rev-vdW-DF2 run on Al(CH3CH(CH2)CH3)(Me-amd) adsorbed on Al-terminated θ-CuAl2(001), Me-amd: N,N'-dimethylacetamidinate finished: maximum Al-N bond length within the adsorbate = 1.99 angstrom, maximum C-N bond length within the adsorbate = 1.53 angstrom